Task: estimate the DFT-r2SCAN result for CaMoB4 in P6/mmm.
Answer: E_form -0.39 eV atom⁻¹

Q: What does r²SCAN shifted to the HSE06 gap give for monoclinic LaSc₃(BO₃)₄ in C2/c?
A: The refractive index n for 589 nm light polarised at 31° to the c axis is 1.77, the refractive index at 589 nm for light polarized along b is 1.84 and the refractive index at 589 nm in a direction 46° from the a axis is 1.84.
In the lab, LaSc3(BO3)4 (phase not stated) shows a refractive index of 1.8272 (single crystal, at 1000 nm, along y).

Task: estimate the DFT-HSE06 result for monoclinic PbCd₂MnCl₈ in P2/m.
Answer: largest magnitude of the magnetisation integrated over one Mn-centred atomic sphere 4.50 Bohr magnetons

Q: What does DFT-r2SCAN give for Y2PdCu2 in C2/m?
A: The E_form is -0.46 eV atom⁻¹.

Task: estimate the DFT-r2SCAN result for Ba2Zn3In5 in Ibam.
Answer: mean Ba Bader volume 28.4 Å^3, mean Zn Bader volume 21.9 Å^3 and mean In Bader volume 28.4 Å^3

Task: estimate the r²SCAN+rVV10 shifted to the HSE06 gap result for orthorhombic NaAgSrBr₄ in Imma.
Answer: long-wavelength refractive index 1.77, ε∞ 3.15, index of refraction at 589 nm 1.81, long-wavelength birefringence 0.038, birefringence (λ = 589 nm) 0.042 and Abbe coefficient 30

Task: estimate the DFT-HSE06 result for monoclinic Na₄CdUO₆ in C2/m.
Answer: theoretical VBM–CBM gap 3.81 eV

Q: What does DFT-HSE06 give for orthorhombic NiTeO₄ in Imma?
A: The theoretical direct band gap is 2.71 eV and the theoretical band gap with SOC is 2.44 eV.